Relaxed structures from a DFT study of a Ge dangling bond (backed by two Si and one Ge) near the interface of SiO2 on relaxed Si0.25Ge0.75(001)

They can include metastable forms and reference structures, such as a clean host or a free molecule. Learned potentials proposed many of the starting structures, and made any amorphous part.

A reaction's end (Ge70H5O72Si66, charge -1), relaxed in r2SCAN:
213
Lattice="11.2212 0 0 0 11.2212 0 0.0683 0.5976 30.4881" pbc="T T T"
O 10.588 5.557 0.1
O 11.147 0.327 0.343
O 3.573 11.128 0.438
Ge 6.676 1.175 0.505
Ge 1.681 7.426 0.486
O 5.369 9.298 0.475
Si 4.804 4.823 0.711
Si 6.689 6.384 0.725
Si 0.977 1.496 0.813
Si 10.091 10.382 0.815
Si 9.644 4.493 0.892
Si 5.888 8.368 1.728
Si 2.763 0.381 1.82
Ge 5.671 2.939 1.929
Ge 2.914 5.815 1.87
Ge 8.35 0.187 2.028
Ge 0.102 8.65 1.954
Ge 11.054 3.038 2.113
Ge 8.317 5.75 2.321
Ge 4.175 1.605 3.329
Ge 1.46 4.411 3.333
Ge 4.303 7.262 3.288
Ge 7.052 9.822 3.324
Ge 1.582 10.03 3.313
Ge 9.865 7.275 3.418
Ge 9.711 1.595 3.519
Ge 7.015 4.195 3.589
Ge 0.037 0.136 4.748
Si 2.914 8.623 4.743
Ge 5.589 11.308 4.691
Si 2.828 3.007 4.756
Ge 5.57 5.745 4.795
Ge 0.032 5.788 4.778
Si 8.48 8.613 4.825
Si 8.436 2.94 4.989
Ge 1.434 1.598 6.133
Ge 1.473 7.226 6.126
Ge 7.062 7.17 6.146
Ge 6.995 1.489 6.194
Si 4.174 4.362 6.175
Si 9.857 4.383 6.202
Si 4.228 9.974 6.155
Si 9.855 9.98 6.173
Ge 2.841 0.157 7.542
Ge 5.629 8.594 7.542
Ge 0.023 2.984 7.57
Ge 5.584 2.959 7.558
Ge 2.817 5.772 7.565
Ge 8.456 5.765 7.581
Ge 0.026 8.595 7.564
Ge 8.461 11.344 7.583
Ge 4.196 1.575 9.013
Ge 9.836 1.575 8.996
Ge 7.044 4.334 8.988
Ge 1.432 4.359 9.005
Ge 4.219 7.195 8.979
Ge 9.828 7.195 9.009
Ge 1.449 9.977 9.002
Ge 7.047 9.952 9.001
Si 2.832 2.992 10.399
Si 8.459 2.966 10.385
Ge 5.601 5.75 10.383
Ge 11.209 5.736 10.406
Si 2.851 8.586 10.392
Si 8.428 8.588 10.395
Ge 5.628 11.373 10.405
Ge 11.241 11.378 10.42
Si 9.794 9.967 11.742
Ge 1.457 1.611 11.808
Ge 7.066 1.601 11.79
Si 9.813 4.322 11.781
Si 4.193 4.366 11.771
Ge 1.442 7.158 11.755
Ge 7.021 7.183 11.771
Si 4.232 9.957 11.762
Ge 8.413 5.721 13.142
Ge 11.175 8.55 13.08
Ge 5.625 3.042 13.161
Ge 11.231 3.005 13.229
Ge 2.811 5.721 13.211
Ge 5.582 8.567 13.2
Ge 2.905 11.383 13.156
Ge 8.465 11.369 13.187
Ge 1.399 9.941 14.411
Ge 9.83 7.091 14.542
Ge 4.338 1.587 14.596
Ge 9.836 1.584 14.644
Ge 7.072 9.923 14.596
Ge 1.447 4.335 14.741
Ge 6.976 4.457 14.667
Ge 4.128 7.19 14.652
Si 8.504 8.518 15.932
Si 2.684 8.637 15.933
Ge 0.113 11.325 15.924
Si 2.852 2.813 16.036
Si 8.405 3.021 15.961
Ge 5.702 11.32 16.032
Ge 11.227 5.825 16.126
Ge 5.553 5.908 16.152
Si 10.315 9.508 17.091
Ge 3.625 10.493 17.09
Si 0.851 7.835 17.234
Si 7.21 1.531 17.298
Si 4.24 4.251 17.346
Si 1.721 1.121 17.399
Si 7.032 7.415 17.436
Ge 9.812 4.272 17.471
H 0.703 2.11 17.906
H 10.812 3.236 17.997
O 8.427 0.904 18.257
O 6.478 8.619 18.435
Si 5.596 2.686 18.517
O 3.289 5.03 18.489
O 7.673 6.358 18.487
H 4.021 9.916 18.45
O 9.901 9.944 18.636
O 1.08 7.664 18.881
O 2.074 0.601 19.008
O 4.506 1.629 19.132
Si 8.861 5.57 19.241
Si 9.023 11.097 19.353
O 0.895 5.168 19.657
O 9.979 6.646 19.742
Si 3.061 1.548 19.846
O 6.381 3.309 19.795
Si 2.391 4.573 19.757
O 2.34 2.99 19.892
Si 0.361 6.676 19.939
Si 6.651 9.204 19.935
O 7.724 10.405 20.047
O 9.993 0.627 20.445
O 5.216 9.733 20.509
O 8.205 4.938 20.603
Si 6.745 4.332 20.963
O 5.588 5.462 21.024
O 7.136 8.033 20.973
O 2.99 5.127 21.148
O 3.958 7.533 21.251
O 3.328 1.077 21.363
O 0.704 7.12 21.456
Si 4.22 5.997 21.677
Si 4.419 9.008 21.726
Si 10.601 11.482 21.91
O 10.121 9.958 22.141
O 3.128 9.838 22.214
O 0.99 11.502 22.174
O 6.796 3.499 22.341
Si 2.59 11.359 22.431
Si 6.941 8.011 22.581
O 5.533 8.777 22.915
O 9.925 1.237 23.009
Si 0.514 6.876 23.033
O 6.928 6.496 23.137
O 4.232 5.853 23.294
O 8.151 8.728 23.332
O 11.041 5.454 23.367
Si 9.687 9.143 23.451
O 10.729 7.954 23.668
O 1.925 6.992 23.805
O 3.082 0.588 23.913
Si 6.552 3.057 23.867
O 5.176 2.237 24.06
Si 9.32 1.949 24.322
O 7.71 2.012 24.288
O 9.855 3.449 24.372
Si 3.216 6.305 24.472
Si 10.148 4.991 24.632
Si 7.185 5.929 24.634
O 6.574 4.426 24.76
O 8.786 5.841 24.827
O 9.725 10.046 24.756
Si 4.094 1.378 24.899
O 2.816 5 25.326
O 3.931 7.383 25.44
O 9.769 1.202 25.691
O 3.199 2.43 25.728
O 6.531 6.988 25.689
O 10.99 5.157 25.998
Si 10.234 10.906 25.979
O 4.815 11.605 25.975
O 0.629 10.824 26.106
Si 3.232 3.883 26.405
Si 5.197 7.593 26.424
O 5.228 9.16 26.857
O 4.675 4.201 27.057
Si 4.531 10.59 27.218
O 9.596 10.28 27.332
O 2.919 10.458 27.358
Si 1.438 11.053 27.495
O 2.204 3.873 27.629
Si 10.745 5.097 27.585
O 1.346 1.401 27.828
O 5.023 6.72 27.78
O 9.241 5.602 27.938
O 10.957 3.578 28.152
Si 5.254 5.17 28.206
O 6.817 4.767 28.324
O 0.594 6.116 28.265
Si 1.195 2.894 28.398
Si 10.312 9.76 28.685
O 0.65 10.237 28.655
O 5.053 11.153 28.664
O 10.349 8.164 28.882
Si 8.085 5.443 29.055
Si 0.192 7.088 29.505
O 4.532 4.969 29.639
H 7.423 2.319 29.742
O 7.544 6.841 29.727
O 9.502 10.413 29.915
O 1.575 2.869 29.961
O 8.68 4.483 30.237
Si 5.103 11.339 30.299
H 2.751 9.044 30.436

A reaction's end (Ge70H5O72Si66, charge -1), relaxed in r2SCAN:
213
Lattice="11.2212 0 0 0 11.2212 0 0.0683 0.5976 30.4881" pbc="T T T"
O 10.593 5.543 0.1
O 11.147 0.325 0.342
O 3.574 11.124 0.436
Ge 6.681 1.172 0.504
Ge 1.682 7.428 0.485
O 5.371 9.295 0.47
Si 4.805 4.818 0.715
Si 6.687 6.38 0.726
Si 0.979 1.491 0.818
Si 10.093 10.382 0.823
Si 9.643 4.487 0.893
Si 5.891 8.367 1.725
Si 2.768 0.378 1.821
Ge 5.68 2.937 1.929
Ge 2.916 5.819 1.868
Ge 8.353 0.189 2.033
Ge 0.107 8.652 1.957
Ge 11.055 3.035 2.114
Ge 8.32 5.75 2.319
Ge 4.183 1.603 3.325
Ge 1.462 4.416 3.326
Ge 4.307 7.263 3.287
Ge 7.054 9.821 3.322
Ge 1.588 10.03 3.317
Ge 9.868 7.276 3.416
Ge 9.716 1.595 3.526
Ge 7.021 4.194 3.589
Si 2.838 3.015 4.74
Si 2.921 8.625 4.746
Ge 5.595 11.309 4.69
Ge 0.047 0.14 4.755
Ge 5.576 5.745 4.793
Ge 0.036 5.791 4.775
Si 8.484 8.614 4.821
Si 8.443 2.943 4.994
Ge 1.453 1.616 6.122
Ge 1.476 7.228 6.124
Ge 7.068 7.171 6.142
Ge 6.999 1.49 6.194
Si 4.178 4.361 6.171
Si 9.866 4.388 6.205
Si 4.235 9.976 6.157
Si 9.858 9.98 6.171
Ge 2.856 0.18 7.534
Ge 5.638 8.592 7.539
Ge 0.045 2.995 7.564
Ge 5.591 2.964 7.558
Ge 2.823 5.771 7.558
Ge 8.461 5.77 7.581
Ge 0.029 8.599 7.562
Ge 8.465 11.344 7.582
Ge 4.213 1.581 9.024
Ge 9.852 1.584 8.974
Ge 7.051 4.338 8.989
Ge 1.442 4.372 9.014
Ge 4.225 7.19 8.97
Ge 9.832 7.199 9.011
Ge 1.456 10.003 8.974
Ge 7.049 9.954 9.004
Si 2.861 8.623 10.338
Si 2.847 3.002 10.407
Si 8.491 2.971 10.358
Ge 5.59 5.735 10.389
Ge 11.226 5.765 10.418
Si 8.427 8.586 10.399
Ge 5.66 11.389 10.42
Ge 11.238 11.381 10.407
Ge 1.464 7.238 11.72
Si 4.233 9.96 11.738
Si 9.797 9.969 11.741
Ge 1.453 1.611 11.793
Ge 7.119 1.628 11.789
Si 9.818 4.332 11.769
Si 4.195 4.358 11.81
Ge 7.016 7.174 11.768
Ge 8.398 5.701 13.14
Ge 11.167 8.559 13.073
Ge 2.875 11.355 13.128
Ge 5.63 3.026 13.191
Ge 11.23 3.006 13.218
Ge 2.796 5.761 13.164
Ge 5.574 8.574 13.189
Ge 8.493 11.377 13.18
Ge 1.365 9.956 14.437
Ge 9.806 7.093 14.528
Ge 4.316 1.524 14.569
Ge 4.135 7.17 14.634
Ge 7.08 9.928 14.574
Ge 9.846 1.597 14.666
Ge 1.395 4.44 14.662
Ge 6.954 4.471 14.704
Si 3.458 3.565 15.357
Si 8.517 8.541 15.902
Si 2.641 8.565 15.902
Si 8.39 3.009 15.991
Ge 0.074 11.325 16.006
Ge 5.741 11.338 16.022
Ge 11.181 5.831 16.119
Ge 5.597 5.997 16.192
H 2.302 2.054 17.1
Si 10.286 9.493 17.11
Ge 3.767 10.288 17.067
Si 0.807 7.817 17.253
Si 1.961 0.633 17.385
Si 7.191 1.533 17.358
Si 4.297 4.352 17.359
Si 7.091 7.453 17.421
Ge 9.867 4.206 17.475
H 10.894 3.176 17.967
O 8.407 0.907 18.315
O 7.753 6.338 18.405
Si 5.498 2.65 18.518
O 3.257 5.01 18.497
O 6.546 8.626 18.462
H 4.027 9.838 18.5
O 9.845 9.911 18.655
O 1.015 7.666 18.904
O 4.314 1.601 18.987
O 1.877 0.536 19.061
Si 8.868 5.508 19.219
Si 9.007 11.081 19.392
O 0.874 5.176 19.676
Si 2.921 1.531 19.807
O 2.19 2.962 19.84
Si 2.351 4.546 19.752
O 9.941 6.583 19.819
O 6.141 3.188 19.914
Si 0.325 6.67 19.975
Si 6.673 9.185 19.971
O 7.717 10.409 20.119
O 10.001 0.607 20.461
O 8.123 4.811 20.494
O 5.214 9.685 20.51
Si 6.671 4.271 20.962
O 5.579 5.465 21.031
O 7.15 8.005 20.998
O 2.994 5.043 21.148
O 3.908 7.5 21.244
O 3.267 1.075 21.313
O 0.694 7.123 21.482
Si 4.192 5.965 21.674
Si 4.399 8.968 21.721
Si 10.589 11.459 21.934
O 3.126 9.831 22.195
O 10.095 9.939 22.161
O 0.976 11.473 22.196
O 6.802 3.509 22.373
Si 2.582 11.349 22.417
Si 6.929 7.978 22.602
O 5.505 8.724 22.913
O 9.914 1.221 23.025
Si 0.498 6.872 23.058
O 6.928 6.465 23.157
O 4.205 5.835 23.291
O 11.03 5.444 23.378
O 8.121 8.716 23.364
Si 9.66 9.13 23.476
O 10.704 7.941 23.694
O 1.909 6.988 23.828
O 3.093 0.588 23.885
Si 6.551 3.051 23.891
O 5.172 2.233 24.067
Si 9.314 1.937 24.339
O 7.704 1.999 24.308
O 9.849 3.436 24.378
Si 3.206 6.293 24.48
Si 10.145 4.976 24.647
Si 7.184 5.912 24.66
O 6.57 4.412 24.795
O 9.706 10.042 24.773
Si 4.09 1.368 24.898
O 8.784 5.826 24.851
O 2.812 4.987 25.333
O 3.932 7.37 25.437
O 9.767 1.196 25.708
O 3.188 2.415 25.727
O 6.529 6.981 25.704
O 10.993 5.139 26.007
Si 10.226 10.897 25.995
O 4.804 11.587 25.968
O 0.622 10.809 26.114
Si 3.226 3.867 26.41
Si 5.19 7.582 26.433
O 5.218 9.148 26.864
O 4.668 4.18 27.064
Si 4.524 10.581 27.222
O 9.588 10.272 27.346
O 2.912 10.452 27.362
Si 1.43 11.043 27.503
O 2.195 3.861 27.629
Si 10.744 5.09 27.595
O 1.333 1.392 27.831
O 5.007 6.704 27.782
O 9.239 5.597 27.939
O 10.951 3.573 28.167
Si 5.248 5.155 28.21
O 6.814 4.763 28.32
O 0.593 6.114 28.265
Si 1.188 2.884 28.407
Si 10.306 9.751 28.699
O 0.645 10.228 28.663
O 5.052 11.152 28.661
O 10.342 8.155 28.891
Si 8.08 5.439 29.056
Si 0.193 7.083 29.51
O 4.531 4.954 29.644
H 7.428 2.311 29.737
O 7.538 6.837 29.724
O 9.498 10.408 29.927
O 1.579 2.861 29.965
O 8.675 4.48 30.238
Si 5.105 11.337 30.298
H 2.748 9.045 30.424

A reaction's end (Ge70H5O72Si66, charge -1), relaxed in r2SCAN:
213
Lattice="11.2212 0 0 0 11.2212 0 0.0683 0.5976 30.4881" pbc="T T T"
O 10.581 5.554 0.101
O 11.143 0.323 0.346
O 3.577 11.127 0.435
Ge 6.677 1.177 0.5
Ge 1.675 7.423 0.484
O 5.376 9.301 0.451
Si 4.799 4.822 0.711
Si 6.684 6.385 0.722
Si 0.977 1.491 0.813
Si 10.089 10.379 0.823
Si 9.637 4.492 0.892
Si 5.885 8.375 1.713
Si 2.767 0.378 1.818
Ge 5.672 2.94 1.928
Ge 2.911 5.816 1.871
Ge 8.348 0.191 2.03
Ge 0.102 8.649 1.958
Ge 11.054 3.037 2.109
Ge 8.313 5.753 2.32
Ge 4.175 1.606 3.328
Ge 1.458 4.41 3.333
Ge 4.303 7.268 3.283
Ge 7.048 9.824 3.32
Ge 1.585 10.03 3.314
Ge 9.864 7.275 3.42
Ge 9.713 1.598 3.52
Ge 7.014 4.196 3.589
Ge 0.039 0.138 4.749
Si 2.916 8.625 4.745
Ge 5.589 11.31 4.691
Si 2.829 3.009 4.756
Ge 5.57 5.749 4.793
Ge 0.032 5.789 4.779
Si 8.478 8.615 4.823
Si 8.438 2.943 4.99
Ge 1.437 1.6 6.136
Ge 1.474 7.228 6.127
Ge 7.063 7.172 6.146
Ge 6.997 1.491 6.194
Si 4.175 4.367 6.175
Si 9.86 4.385 6.205
Si 4.23 9.976 6.157
Si 9.855 9.982 6.173
Ge 2.845 0.16 7.549
Ge 5.632 8.597 7.543
Ge 0.027 2.987 7.572
Ge 5.588 2.964 7.558
Ge 2.819 5.775 7.568
Ge 8.459 5.768 7.583
Ge 0.027 8.598 7.564
Ge 8.463 11.347 7.586
Ge 4.202 1.582 9.017
Ge 9.839 1.58 8.998
Ge 7.048 4.338 8.991
Ge 1.435 4.364 9.01
Ge 4.223 7.199 8.981
Ge 9.831 7.199 9.012
Ge 1.45 9.979 9.005
Ge 7.05 9.954 9.005
Si 2.84 2.998 10.404
Si 8.467 2.974 10.39
Ge 11.212 5.741 10.412
Ge 5.608 5.756 10.385
Si 2.852 8.589 10.395
Si 8.431 8.59 10.4
Ge 5.635 11.38 10.41
Ge 11.242 11.381 10.422
Si 9.802 9.966 11.747
Ge 1.457 1.618 11.808
Ge 7.079 1.602 11.796
Si 9.817 4.33 11.791
Si 4.207 4.37 11.773
Ge 1.449 7.16 11.763
Ge 7.031 7.18 11.78
Si 4.233 9.966 11.762
Ge 11.168 8.539 13.091
Ge 11.238 3.011 13.236
Ge 5.658 3.065 13.166
Ge 2.813 5.71 13.211
Ge 8.419 5.725 13.161
Ge 5.583 8.575 13.194
Ge 2.901 11.391 13.16
Ge 8.486 11.378 13.193
Ge 1.38 9.957 14.417
Ge 4.333 1.621 14.584
Ge 9.843 7.077 14.574
Ge 4.134 7.184 14.636
Ge 7.078 9.932 14.581
Ge 9.812 1.629 14.659
Ge 7.02 4.436 14.705
Ge 1.416 4.376 14.755
Si 8.502 8.528 15.921
Si 2.648 8.59 15.916
Ge 0.066 11.355 15.944
Si 2.861 2.886 16.045
Ge 5.757 11.388 16.003
Si 8.511 3.106 16.067
Ge 5.577 5.913 16.125
Ge 11.15 5.751 16.214
Ge 3.757 10.377 17.013
Si 2.021 0.87 17.116
Si 10.312 9.503 17.094
Si 0.814 7.804 17.238
Si 7.244 1.585 17.317
Si 4.28 4.296 17.372
Si 7.081 7.36 17.422
Ge 10.185 3.914 17.665
O 8.409 0.88 18.276
O 7.766 6.253 18.374
Si 5.556 2.657 18.531
O 3.36 5.109 18.513
O 6.496 8.522 18.454
H 3.961 10.011 18.481
O 9.899 9.929 18.64
O 1.86 0.805 18.782
O 4.382 1.57 18.939
O 1.008 7.726 18.898
Si 8.934 5.414 19.14
Si 9.009 11.069 19.36
Si 2.951 1.582 19.692
O 0.956 5.246 19.657
O 2.338 3.052 19.819
Si 2.432 4.636 19.756
O 9.953 6.559 19.759
Si 6.661 9.142 19.94
O 6.154 3.163 19.955
Si 0.323 6.704 19.953
O 7.716 10.358 20.041
O 9.963 0.599 20.46
O 8.163 4.788 20.463
O 5.218 9.681 20.487
H 10.948 3.159 20.947
Si 6.726 4.268 20.965
O 7.15 7.998 21.001
O 5.62 5.452 21.051
O 3.201 0.999 21.167
O 3.024 5.096 21.181
O 3.963 7.507 21.274
O 0.659 7.161 21.472
H 10.904 3.388 21.652
Si 4.25 5.975 21.706
Si 4.423 8.988 21.725
Si 10.564 11.457 21.926
O 3.133 9.833 22.194
O 10.086 9.932 22.157
O 0.954 11.466 22.176
O 6.869 3.522 22.39
Si 2.564 11.35 22.355
Si 6.941 7.993 22.605
O 5.536 8.777 22.917
O 9.891 1.2 23.035
Si 0.51 6.898 23.049
O 6.916 6.483 23.168
O 4.248 5.839 23.323
O 11.04 5.474 23.383
O 8.146 8.697 23.376
Si 9.675 9.136 23.485
O 10.745 7.974 23.725
O 3.099 0.652 23.797
O 1.938 6.998 23.791
Si 6.573 3.066 23.899
O 5.189 2.25 24.051
Si 9.322 1.945 24.343
O 9.865 3.445 24.342
O 7.712 2.012 24.352
Si 3.218 6.309 24.479
Si 10.148 4.986 24.637
Si 7.185 5.925 24.664
O 6.572 4.425 24.807
O 8.786 5.833 24.846
O 9.694 10.066 24.773
Si 4.083 1.389 24.853
O 2.8 5.015 25.34
O 3.932 7.391 25.443
O 9.8 1.219 25.715
O 3.186 2.436 25.691
O 6.535 6.991 25.716
O 4.764 11.588 25.932
O 10.986 5.127 26.007
Si 10.232 10.911 25.994
O 0.627 10.797 26.113
Si 3.22 3.879 26.396
Si 5.194 7.596 26.435
O 5.228 9.165 26.862
O 4.659 4.192 27.06
Si 4.518 10.594 27.203
O 9.59 10.29 27.347
O 2.912 10.441 27.37
Si 1.431 11.037 27.503
O 2.19 3.854 27.618
Si 10.738 5.082 27.593
O 1.335 1.387 27.825
O 5.005 6.717 27.785
O 9.234 5.59 27.94
O 10.948 3.566 28.17
Si 5.239 5.166 28.206
O 6.804 4.766 28.324
O 0.586 6.106 28.267
Si 1.188 2.878 28.399
O 5.048 11.177 28.642
Si 10.304 9.755 28.694
O 0.644 10.229 28.668
O 10.341 8.157 28.879
Si 8.074 5.439 29.055
Si 0.185 7.083 29.503
O 4.521 4.964 29.642
H 7.43 2.322 29.741
O 7.538 6.839 29.724
O 9.496 10.402 29.929
O 1.58 2.854 29.958
O 8.668 4.482 30.241
Si 5.103 11.345 30.281
H 2.746 9.04 30.434

A reaction's end (Ge70H5O72Si66, charge -1), relaxed in HSE06:
213
Lattice="11.2212 0 0 0 11.2212 0 0.0683 0.5976 30.4881" pbc="T T T"
O 10.572 5.569 0.113
O 11.144 0.317 0.362
Ge 6.677 1.168 0.505
Ge 1.677 7.419 0.495
O 5.372 9.29 0.479
O 3.582 11.116 0.454
Si 4.806 4.828 0.729
Si 6.69 6.38 0.747
Si 0.975 1.488 0.807
Si 10.091 10.371 0.826
Si 9.64 4.497 0.902
Si 5.887 8.366 1.735
Si 2.763 0.38 1.822
Ge 5.673 2.933 1.931
Ge 2.913 5.815 1.883
Ge 8.348 0.184 2.031
Ge 0.104 8.644 1.966
Ge 11.06 3.038 2.111
Ge 8.319 5.749 2.34
Ge 4.173 1.607 3.333
Ge 1.462 4.407 3.34
Ge 4.301 7.266 3.294
Ge 7.054 9.819 3.33
Ge 1.584 10.031 3.317
Ge 9.867 7.277 3.431
Ge 9.712 1.596 3.518
Ge 7.013 4.186 3.594
Ge 0.038 0.137 4.748
Si 2.916 8.627 4.748
Ge 5.589 11.307 4.689
Si 2.83 3.007 4.762
Ge 5.571 5.745 4.794
Ge 0.034 5.786 4.783
Si 8.481 8.613 4.834
Si 8.439 2.937 4.992
Ge 1.435 1.597 6.135
Ge 1.475 7.227 6.128
Ge 7.063 7.168 6.147
Ge 6.996 1.486 6.193
Si 4.176 4.364 6.176
Si 9.859 4.382 6.203
Si 4.23 9.976 6.157
Si 9.858 9.982 6.174
Ge 2.844 0.158 7.544
Ge 5.631 8.594 7.541
Ge 0.025 2.985 7.57
Ge 5.587 2.961 7.556
Ge 2.82 5.773 7.566
Ge 8.458 5.764 7.581
Ge 0.028 8.597 7.564
Ge 8.464 11.344 7.583
Ge 4.198 1.579 9.014
Ge 9.839 1.577 8.996
Ge 7.047 4.334 8.988
Ge 1.434 4.36 9.005
Ge 4.221 7.197 8.979
Ge 9.829 7.198 9.009
Ge 1.452 9.977 9.003
Ge 7.05 9.952 9
Si 2.835 2.995 10.4
Si 8.463 2.968 10.383
Ge 11.212 5.739 10.405
Ge 5.604 5.752 10.381
Si 2.854 8.587 10.391
Si 8.43 8.589 10.395
Ge 0.023 11.38 10.419
Ge 5.632 11.375 10.403
Si 9.797 9.969 11.738
Ge 1.46 1.613 11.807
Ge 7.07 1.603 11.786
Si 9.816 4.324 11.776
Si 4.196 4.37 11.766
Ge 1.446 7.161 11.754
Ge 7.023 7.184 11.771
Si 4.235 9.958 11.757
Ge 8.416 5.721 13.139
Ge 11.176 8.553 13.077
Ge 5.629 3.046 13.153
Ge 11.233 3.01 13.225
Ge 2.815 5.724 13.207
Ge 5.583 8.571 13.198
Ge 2.911 11.384 13.152
Ge 8.469 11.371 13.181
Ge 1.404 9.941 14.407
Ge 9.831 7.095 14.538
Ge 4.344 1.588 14.587
Ge 9.839 1.586 14.637
Ge 7.077 9.926 14.59
Ge 1.45 4.341 14.735
Ge 6.978 4.456 14.664
Ge 4.127 7.196 14.652
Si 8.506 8.523 15.927
Si 2.681 8.64 15.935
Ge 0.12 11.332 15.914
Si 2.857 2.814 16.02
Si 8.409 3.019 15.957
Ge 5.706 11.325 16.024
Ge 11.228 5.829 16.119
Ge 5.557 5.909 16.144
Si 10.316 9.518 17.081
Ge 3.622 10.509 17.077
Si 0.844 7.84 17.233
Si 7.208 1.537 17.298
Si 4.24 4.249 17.33
Si 1.731 1.13 17.383
Si 7.038 7.413 17.429
Ge 9.821 4.27 17.462
H 0.723 2.126 17.888
H 10.819 3.237 17.994
O 8.411 0.917 18.273
O 6.479 8.606 18.432
H 4.024 9.931 18.438
Si 5.586 2.688 18.505
O 3.291 5.023 18.472
O 7.692 6.356 18.466
O 9.898 9.966 18.619
O 1.06 7.663 18.88
O 2.071 0.613 18.992
O 4.497 1.629 19.111
Si 8.863 5.558 19.231
Si 9.017 11.102 19.352
O 0.904 5.169 19.646
Si 2.399 4.576 19.743
Si 3.058 1.553 19.833
O 6.347 3.315 19.79
O 9.979 6.624 19.75
O 2.347 2.997 19.888
Si 0.358 6.667 19.939
Si 6.65 9.197 19.928
O 7.725 10.394 20.036
O 9.984 0.621 20.453
O 5.216 9.729 20.492
O 8.194 4.919 20.58
Si 6.736 4.324 20.957
O 5.592 5.461 21.046
O 7.129 8.035 20.973
O 3.001 5.138 21.127
O 3.327 1.083 21.348
O 3.97 7.54 21.262
O 0.698 7.101 21.459
Si 4.221 6.002 21.68
Si 4.425 9.02 21.72
Si 10.608 11.492 21.913
O 3.136 9.852 22.205
O 10.14 9.972 22.163
O 0.997 11.517 22.166
O 6.802 3.485 22.328
Si 2.595 11.371 22.421
Si 6.938 8.029 22.579
O 5.54 8.806 22.907
O 9.941 1.249 23.011
Si 0.505 6.869 23.035
O 6.919 6.52 23.146
O 4.207 5.853 23.293
O 8.153 8.745 23.316
O 11.031 5.451 23.376
Si 9.688 9.145 23.455
O 10.718 7.948 23.66
O 1.908 6.988 23.816
O 3.087 0.599 23.901
Si 6.56 3.053 23.855
O 5.201 2.21 24.052
O 7.731 2.033 24.286
Si 9.338 1.95 24.328
O 9.894 3.438 24.406
Si 3.204 6.307 24.476
Si 10.144 4.99 24.643
Si 7.172 5.928 24.63
O 6.554 4.428 24.736
O 8.768 5.815 24.821
O 9.714 10.019 24.777
Si 4.105 1.375 24.892
O 2.818 5.008 25.34
O 3.928 7.383 25.438
O 9.765 1.183 25.689
O 3.227 2.445 25.712
O 6.522 6.979 25.693
O 10.971 5.188 26.01
Si 10.226 10.89 25.987
O 4.803 11.599 25.978
O 0.619 10.802 26.109
Si 3.238 3.886 26.409
Si 5.191 7.592 26.423
O 5.221 9.158 26.854
O 4.668 4.207 27.081
Si 4.523 10.584 27.22
O 9.591 10.281 27.346
O 2.913 10.453 27.359
Si 1.431 11.043 27.491
O 2.199 3.856 27.62
Si 10.735 5.096 27.594
O 1.336 1.392 27.806
O 5.02 6.725 27.78
O 9.235 5.595 27.96
O 10.952 3.57 28.133
Si 5.249 5.182 28.221
O 6.808 4.773 28.346
O 0.587 6.1 28.286
Si 1.185 2.881 28.382
Si 10.313 9.757 28.691
O 0.648 10.239 28.658
O 5.044 11.141 28.668
O 10.358 8.162 28.876
Si 8.078 5.443 29.075
Si 0.185 7.084 29.512
H 7.423 2.314 29.74
O 4.53 4.996 29.655
O 7.539 6.837 29.75
O 1.556 2.847 29.945
O 9.509 10.399 29.927
O 8.675 4.483 30.254
Si 5.102 11.327 30.302
H 2.745 9.034 30.436
